Within r2SCAN, NSn2Ti4 [I4/mmm] is found to have a field gradient Vzz (Sn) of -1.85 ×10²¹ V/m², a field gradient's asymmetry (Sn) of 0.00, a field gradient Vzz (N) of 1.34 ×10²¹ V/m², a field gradient's asymmetry (N) of 0.00, a quadrupole coupling size (N) of 0.663 MHz and a highest NQR line (N) of 0.498 MHz.

Cu2Mn3TiS8 [R-3m] was studied in r2SCAN, where its field gradient Vzz (Cu) equals -1.10 ×10²¹ V/m², its field gradient's asymmetry (Cu) equals 0.00, its quadrupole coupling size (Cu) equals 5.87 MHz, its highest NQR line (Cu) equals 2.94 MHz, its field gradient Vzz (Mn) equals -1.72 ×10²¹ V/m² and its field gradient's asymmetry (Mn) equals 0.48.

Within r2SCAN, Ba2Cu2F2SSe [P4mm] is found to have a field gradient Vzz (Cu) of -1.30 ×10²¹ V/m², a field gradient's asymmetry (Cu) of 0.94, a quadrupole coupling size (Cu) of 6.90 MHz, a highest NQR line (Cu) of 3.92 MHz, a field gradient Vzz (Se) of 0.98 ×10²¹ V/m² and a field gradient's asymmetry (Se) of 0.00.

Na2TcCl2F4 [C2/m] was studied in r2SCAN, where its field gradient Vzz (Na) equals -1.14 ×10²¹ V/m², its field gradient's asymmetry (Na) equals 0.71, its quadrupole coupling size (Na) equals 2.87 MHz, its highest NQR line (Na) equals 1.55 MHz, its field gradient Vzz (Tc) equals 6.21 ×10²¹ V/m² and its field gradient's asymmetry (Tc) equals 0.33.

Within r2SCAN, NTi4 [Cmmm] is found to have a field gradient Vzz (N) of -0.53 ×10²¹ V/m², a field gradient's asymmetry (N) of 0.77, a quadrupole coupling size (N) of 0.262 MHz and a highest NQR line (N) of 0.247 MHz.

Within r2SCAN+rVV10, Fr5CuSb2 [R-3m] is found to have a field gradient Vzz (Cu) of -8.07 ×10²¹ V/m², a field gradient's asymmetry (Cu) of 0.00, a quadrupole coupling size (Cu) of 42.9 MHz, a highest NQR line (Cu) of 21.5 MHz, a field gradient Vzz (Sb) of 0.133 ×10²¹ V/m² and a field gradient's asymmetry (Sb) of 0.00.

Within r2SCAN, Tm2Te4SO14 [P-1] is found to have a field gradient Vzz (S) of -1.35 ×10²¹ V/m², a field gradient's asymmetry (S) of 0.42, a quadrupole coupling size (S) of 2.27 MHz and a highest NQR line (S) of 1.17 MHz.

BaNpRb2S4 [P2/m] was studied in r2SCAN+rVV10, where its field gradient Vzz (Ba) equals -10.4 ×10²¹ V/m², its field gradient's asymmetry (Ba) equals 0.98, its quadrupole coupling size (Ba) equals 59.4 MHz and its highest NQR line (Ba) equals 34.1 MHz.

Ir2RhZn [C2/m] was studied in r2SCAN, where its field gradient Vzz (Rh) equals 6.29 ×10²¹ V/m², its field gradient's asymmetry (Rh) equals 0.76, its field gradient Vzz (Zn) equals 3.32 ×10²¹ V/m², its field gradient's asymmetry (Zn) equals 0.40, its quadrupole coupling size (Zn) equals 9.80 MHz and its highest NQR line (Zn) equals 2.85 MHz.

Within r2SCAN, PdPtRhSn [Pmmm] is found to have a field gradient Vzz (Sn) of 4.08 ×10²¹ V/m² and a field gradient's asymmetry (Sn) of 0.11.

Within r2SCAN, Li14Mn2Se9 [P-3] is found to have a field gradient Vzz (Mn) of -0.55 ×10²¹ V/m², a field gradient's asymmetry (Mn) of 0.01, a quadrupole coupling size (Mn) of 4.41 MHz and a highest NQR line (Mn) of 1.32 MHz.

Ag4BrCl2I [I-4] was studied in r2SCAN+rVV10, where its field gradient Vzz (Br) equals -1.23 ×10²¹ V/m², its field gradient's asymmetry (Br) equals 0.00, its quadrupole coupling size (Br) equals 9.21 MHz and its highest NQR line (Br) equals 4.60 MHz.

Within r2SCAN, LaNi4Sn2Y [P-6m2] is found to have a field gradient Vzz (La) of -9.14 ×10²¹ V/m², a field gradient's asymmetry (La) of 0.00, a quadrupole coupling size (La) of 45.5 MHz, a highest NQR line (La) of 9.76 MHz, a field gradient Vzz (Y) of -4.68 ×10²¹ V/m² and a field gradient's asymmetry (Y) of 0.00.

CFe2GePu [Cmcm] was studied in r2SCAN, where its field gradient Vzz (Fe) equals -4.34 ×10²¹ V/m², its field gradient's asymmetry (Fe) equals 0.64, its field gradient Vzz (Ge) equals -4.24 ×10²¹ V/m², its field gradient's asymmetry (Ge) equals 0.79, its quadrupole coupling size (Ge) equals 20.1 MHz and its highest NQR line (Ge) equals 3.18 MHz.

Within r2SCAN+rVV10, BiLa3Te2 [P-3m1] is found to have a field gradient Vzz (Bi) of 2.92 ×10²¹ V/m², a field gradient's asymmetry (Bi) of 0.00, a quadrupole coupling size (Bi) of 29.8 MHz, a highest NQR line (Bi) of 4.97 MHz, a field gradient Vzz (Te) of -1.12 ×10²¹ V/m² and a field gradient's asymmetry (Te) of 0.00.

Within r2SCAN+rVV10, ScCl5 [P2/m] is found to have a field gradient Vzz (Sc) of 1.52 ×10²¹ V/m², a field gradient's asymmetry (Sc) of 0.94, a quadrupole coupling size (Sc) of 8.08 MHz and a highest NQR line (Sc) of 1.57 MHz.